Calculated properties

1. TiPd₂ (I4/mmm), neutral palladium vacancy, Pd-rich chemical potentials: r²SCAN formation energy before geometry optimization 1.94 eV, net moment change 0.0 Bohr magnetons
2. Zr₄NiP (P4/mcc), neutral nickel vacancy, Ni-rich chemical potentials: r²SCAN formation energy before geometry optimization 2.14 eV, net moment change 0.0 Bohr magnetons
3. Zr₅AlPb₂ (I4/mcm), neutral lead vacancy, Pb-rich chemical potentials: r²SCAN formation energy before geometry optimization 3.53 eV, net moment change -0.5 Bohr magnetons
4. Ag₇AsS₆ (P2₁3), neutral sulfur vacancy, 12b site (0.13, 0.12, 0.86), under S-rich conditions: r²SCAN formation energy before geometry optimization 1.36 eV, net moment change 0.0 Bohr magnetons
5. Fe₃Ga₄ (C2/m), neutral iron vacancy, Wyckoff position 4i (0.49, 0, 0.31), Fe-rich limit: r²SCAN formation energy before geometry optimization 1.13 eV, net moment change 2.1 Bohr magnetons
6. YSc3O6 (P21/m), neutral Y vacancy, Y-rich: r²SCAN formation energy before geometry optimization 15.23 eV
7. Zr₂AlC MAX phase, neutral carbon vacancy, C-rich chemical potentials: r²SCAN formation energy before geometry optimization 3.45 eV, net moment change 0.0 Bohr magnetons
8. La₂N₂Te (C2/c), neutral nitrogen vacancy, N-rich chemical potentials: r²SCAN formation energy before geometry optimization 2.04 eV, net moment change 1 Bohr magnetons
9. Sr₂ZrIrO₆ (I4/m), neutral zirconium vacancy, Zr-rich chemical potentials: r²SCAN formation energy before geometry optimization 11.97 eV, net moment change 4 Bohr magnetons
10. Fe5Ga (Cmmm), neutral Ga vacancy, Ga-rich: r²SCAN (remark: ends as Fe on Ga's site beside a vacancy of Fe) formation energy before geometry optimization 2.69 eV, net moment change -0.1 Bohr magnetons
11. YCo₉Si₂ (I4₁/amd), neutral yttrium vacancy, Y-rich chemical potentials: r²SCAN formation energy before geometry optimization 5.14 eV, net moment change 1.5 Bohr magnetons
12. KBa₄Sb₃O (I4/mcm), neutral barium vacancy, Ba-rich chemical potentials: r2SCAN+rVV10 formation energy before geometry optimization 5.34 eV, net moment change 1.9 Bohr magnetons
13. ZrNiGa (P6̄2m), neutral gallium vacancy, Ga-rich chemical potentials: r²SCAN formation energy before geometry optimization 3.25 eV, net moment change 0.0 Bohr magnetons
14. Ca₃IrO₆ (R3̄), neutral calcium vacancy, Ca-rich chemical potentials: r²SCAN formation energy before geometry optimization 9.70 eV, net moment change 0.2 Bohr magnetons
15. CsAgNpS₃ (Cmcm), neutral silver vacancy, Ag-rich chemical potentials: r2SCAN+rVV10 formation energy before geometry optimization 1.49 eV, net moment change -1 Bohr magnetons
16. K₂Ru(SO₄)₂·6H₂O (P2₁/c), neutral oxygen vacancy, Wyckoff 4e, x = 0.32, y = 0.57, z = 0.51, oxygen-rich growth conditions: r²SCAN formation energy before geometry optimization 6.62 eV, net moment change 0.0 Bohr magnetons
17. MoZn₆ (Fm3̄m), neutral zinc vacancy, Zn-rich chemical potentials: r²SCAN formation energy before geometry optimization 2.03 eV
18. SrIn₂ (P6₃/mmc), neutral strontium vacancy, Sr-rich chemical potentials: r²SCAN formation energy before geometry optimization 2.35 eV
19. Ag₂V₃TeS₆ (Pm), neutral tellurium vacancy, Te-rich chemical potentials: r²SCAN formation energy before geometry optimization 1.08 eV, net moment change 0.1 Bohr magnetons
20. Na₆WP₄ (P6₃mc), neutral phosphorus vacancy, Wyckoff 6c, x = 0.19, y = 0.81, z = 0.61, phosphorus-rich: r²SCAN formation energy before geometry optimization 3.47 eV, net moment change 1 Bohr magnetons
21. SrCu₂O₂ (I4₁/amd), neutral copper vacancy, Cu-rich chemical potentials: r²SCAN formation energy before geometry optimization 1.40 eV
22. antiperovskite La₃AlN (Pm3̄m), neutral aluminum vacancy, Al-rich chemical potentials: r2SCAN+rVV10 formation energy before geometry optimization 3.11 eV
23. SrNbF₇ (P2₁/m), neutral strontium vacancy, Sr-rich chemical potentials: r²SCAN formation energy before geometry optimization 16.13 eV, net moment change 0.0 Bohr magnetons
24. La3TaO7 (P-1), neutral Ta vacancy, site 1b at 0 0 0.5, Ta-rich: r²SCAN formation energy before geometry optimization 20.21 eV, net moment change 1 Bohr magnetons